Task: estimate the MS-PBEl result for Ga<sub>2</sub>SiSe [I-42d, No. 122].
Answer: calculated energy gap 1.30 eV

Q: What does GGA-PBEsol give for In<sub>4</sub>Bi [C2/m, No. 12]?
A: The calculated energy gap is 0.00 eV.

Task: estimate the HSE03 result for Ni<sub>2</sub>Ge<sub>3</sub>O<sub>8</sub>(110) surface [C2/m, No. 12] (9.8 Å thick film).
Answer: calculated energy gap 3.33 eV

Q: What does HSE give for TiNbPd14 [Cmmm]?
A: The calculated energy gap is 0.00 eV.

Q: What does r²SCAN give for Nb<sub>4</sub>VIr<sub>5</sub>(101) surface [P4/mmm, No. 123] (11.2 Å thick film)?
A: The calculated energy gap is 0.00 eV.

Task: estimate the HSE result for ZnHfN<sub>2</sub>(11-20) surface [R-3m, No. 166] (6.6 Å thick film).
Answer: calculated energy gap 2.85 eV

Task: estimate the HSE result for NbV<sub>4</sub>W<sub>5</sub>(110) surface [P4/mmm, No. 123] (8.7 Å thick film).
Answer: calculated energy gap 0.00 eV

Task: estimate the HSE06@PBE result for the (11-20) surface of MgHgBeS3 [P3m1] (7.7 Å film).
Answer: calculated energy gap 2.90 eV

Task: estimate the PBEsol+DMFT result for the (110) surface of Co2P2O7 [C2/m] (15.0 Å film).
Answer: calculated energy gap 5.48 eV

Task: estimate the HSE result for Mg<sub>4</sub>AgIn<sub>5</sub>(110) surface [P4/mmm, No. 123] (9.1 Å thick film).
Answer: calculated energy gap 0.00 eV

Task: estimate the DD-RSH-CAM result for K<sub>2</sub>SiAs<sub>2</sub> [Ibam, No. 72].
Answer: calculated energy gap 1.96 eV

Q: What does HSE give for monoclinic lutetium sesquioxide(100) surface (11.2 Å thick film)?
A: The calculated energy gap is 4.71 eV.
Experimentally, bulk Lu2O3 (cubic, Ia-3) has a band gap of 5.8 eV.

Q: What does HSE give for CeSi<sub>2</sub> (cerium disilicide) [I4<sub>1</sub>/amd, No. 141]?
A: The calculated energy gap is 0.00 eV.
When it is measured, the band gap is 0 eV (ThSi2 type, a metal, no gap).

Task: estimate the HSE result for Sc<sub>6</sub>SiS<sub>5</sub>(010) surface [C2/m, No. 12] (11.0 Å thick film).
Answer: calculated energy gap 0.00 eV

Task: estimate the HISS result for Zr<sub>2</sub>CrN<sub>3</sub> [Immm, No. 71].
Answer: calculated energy gap 0.00 eV

Q: What does PBEsol+DMFT give for PtNiFe6N2 [Fm-3m]?
A: The calculated energy gap is 0.00 eV.